DFT results

| formula | space group | system | theory | remark | result |
|---|---|---|---|---|---|
| zincblende BN | - | Mg_B-C_B associate, lowest-energy configuration for each charge state | HSE06 | not checked against measurements | relaxation volume in charge state +1 with the Fermi level at the valence band maximum 8.5 Å3; relaxation volume ΔV_rel of the +1 charge state, Fermi energy at the conduction band edge 9.0 Å3; minimum dE_f/dε over defect orientations for biaxial tensile strain in the (001) plane, q = +1, E_F at the VBM -374 meV/%; biaxial strain coefficient of the defect formation energy ((001) plane, tensile positive), highest value over all orientations, charge state +1, Fermi energy at the valence-band edge -312 meV/%; strain sensitivity of the defect formation energy under [110] uniaxial tensile stress, signed minimum over orientations (q = +1, Fermi level at VBM) -197 meV/%; maximum strain derivative of the defect formation energy over orientations, uniaxial tension along [110], charge state +1, Fermi level at the VBM -146 meV/% |
| AlH(hfac) adsorbed on Al/Cu-terminated η2-CuAl(001) (axes b < c < a) | - | hfac: hexafluoroacetylacetonate | rev-vdW-DF2 | some starts fell apart, so it may be short-lived | shortest adsorbate-to-substrate Al–Cu bond distance 2.38 Å; shortest Al-Al bond length at the adsorbate/surface interface 2.90 Å; shortest adsorbate-to-substrate O–Al bond distance 1.91 Å; shortest adsorbate-to-substrate C–Al bond distance 2.17 Å; length of the Al–H bond in the adsorbed state 1.58 Å; length of the longest Al-O bond within the adsorbed species 1.90 Å |
| monoclinic ZrO2 | P21/c | Ca on Zr's site next to N on O's site, charge +3, at a 3-fold site of O, C1 symmetry, local vibrational mode: the highest of 3, mainly a stretch of O-N | r2SCAN | its lab check passed, but had no case like this; the structure may be metastable in r2SCAN | ν_harm 1381 cm^-1; harmonic frequency ω with nitrogen-15 substituted for the defect's nitrogen-14 atom 1355 cm^-1; ¹⁸O-labelled mode wavenumber in the harmonic approximation (label replacing one ¹⁶O at 1.24 Å from the N of the defect) 1349 cm^-1 |
| In-Ga-Zn oxide (amorphous, 1:2:1 metal atomic ratio) | - | random O atom, undefected | r2SCAN with a full core hole | such values missed their lab check; a learned potential made the glass | O K-edge XAS centroid (528–548 eV, 1 eV broadening, calibrated to the measured ZnO peak), averaged over the 7 sites bonded to 2 In and 1 Ga 538.54 eV; spectral center of mass of the oxygen K-edge XAS within 528–548 eV, after 1 eV broadening and alignment to the measured ZnO peak, mean over the 6 oxygen sites whose bonded neighbors are 2 indium, 1 gallium and 1 zinc 538.60 eV; O K-edge XAS centroid (528–548 eV, 1 eV broadening, calibrated to the measured ZnO peak), averaged over the 14 sites bonded to 1 In and 2 Ga 538.63 eV; spectral center of mass of the oxygen K-edge XAS within 528–548 eV, after 1 eV broadening and alignment to the measured ZnO peak, mean over the 4 oxygen sites whose bonded neighbors are 1 indium, 2 gallium and 1 zinc 538.84 eV; spectral center of mass of the oxygen K-edge XAS within 528–548 eV, after 1 eV broadening and alignment to the measured ZnO peak, mean over the 8 oxygen sites whose bonded neighbors are 1 indium, 1 gallium and 1 zinc 538.47 eV; spectral center of mass of the oxygen K-edge XAS within 528–548 eV, after 1 eV broadening and alignment to the measured ZnO peak, mean over the 4 oxygen sites whose bonded neighbors are 1 indium, 1 gallium and 2 zinc 538.48 eV |
| glassy Ga2O3 | - | Ga atom (bonded to 4 O at 1.79 to 1.93 Å) (the lower in coupling of 2 such), non-defective cell, melt-quench realization 6 | r2SCAN with semicore states | such values missed their lab check; a learned potential made the glass | quadrupole interaction constant C_Q of the ⁷¹Ga nucleus -33.1 MHz |
| first TS in the Si-O bond-breaking reaction of OH⁻(aq) with the SiO2 model cluster Si(OSiH3)(OH)2-OSiH3 | - | no further explicit waters, etchant at 1 mol/L, associative path; at this point: Si-O forms and H transfer | B3LYP-D4/C-PCM | - | Si–O distance to the leaving group 1.666 Å; magnitude of the imaginary frequency ν‡ 212 cm^-1; forming Si–O bond distance 2.389 Å; ∠(forming bond, bond to LG) 172 deg |
| W2N | No. 141 | freestanding 0.75 nm thick membrane with (101) surface orientation, made, [1-1-1] transport at 300 K, slab of 12 atomic layers with two tungsten-terminated surfaces, each cleaved 0.94 Å above the subsurface N/W layer | PBEsol on rescaled r2SCAN geometries | not checked against measurements; functionals differ widely on its moments | ballistic conductance per unit width 4.80 G₀/nm; area-normalized ballistic conductance 0.496 ×10¹⁵ S/m²; ballistic conductance per unit area relative to bulk 0.589; conductivity relative to bulk at the same constant relaxation time 0.344 |
| O-site F dopant in amorphous InGaZnO (In/Ga/Zn = 1/3/6) | - | local environment of the original O: Zn–O 1.92 and 1.97 Å, Ga–O 2.03 Å, In–O 2.23 Å | DD-PBE0 | a learned potential made the glass; not checked against measurements; one site in one model; a lower form of another sort isn't counted | Fermi level, counted upwards from the conduction band minimum, at which the ion takes two electrons and parts into a neutral O vacancy and a distant ion (charge +1) -0.01 eV |
| Ti2CN | No. 141 | V_Ti–F complex, F in V_Ti (5 Ti, 1 C nearby), displaced host C, solution energy with vacancy formation, μ_F from F2(g), μ_Ti = elemental Ti | r2SCAN | not checked against measurements | solution energy without ZPE correction 2.72 eV; ZPE-corrected solution energy 2.74 eV |
| polar orthorhombic HfO2 | No. 29 | Y_Hf-F_O associate, charge -1, spin 1/2, on the O site with 3 Hf at a mean 2.10 Å, about C1 symmetry, nucleus: F with 2 Hf at 2.16 to 2.20 Å and 1 Y at 2.36 Å, part of the defect, 2.16 Å from the atom with the most spin | HSE06 | this charge is never the stable one; the electron may be partly the host's own | spin-up minus spin-down electron count in the atom's Voronoi cell 0.008 electrons |
| the sublimation 1/2 Ga2(C12H27O4Si)2(Me)4(s) → GaC14H33O4Si(g) (C12H27O4Si has SMILES CC(C)(C)O[Si]([O-])(OC(C)(C)C)OC(C)(C)C) | - | molecular crystal, space group Pnn2, 2 formula units per primitive cell, hypothetical packing copied from the Al analogue | PBE0-D4//rev-vdW-DF2 | the same calculation in rev-vdW-DF2 missed its lab check on differences between like compounds | electronic energy change on sublimation (no vibrational terms) 150.5 kJ mol⁻¹; sublimation enthalpy at 298 K, estimated as the static lattice energy magnitude minus 2RT 145.6 kJ mol⁻¹ |
| diamond (C) | - | Pt_C defect, total magnetic moment 1 μB for q = +1 and 0 μB for q = 0 | DD-r2SCAN | the spin is unsure | ΔQ in the one-dimensional configuration coordinate diagram (+1/0) 2.62 amu^½ Å; largest atomic displacement between the +1 and 0 charge states 0.17 Å |